{"formula": "uranium diboride", "sg": "P6/mmm", "case": "(11-20) facet, 10.7 Å thick", "lab value": "bulk UB2 (P6/mmm): band gap = 0 eV (a metal, no gap)", "xc": "r2SCAN", "calculated band gap Eg [eV]": 0.00}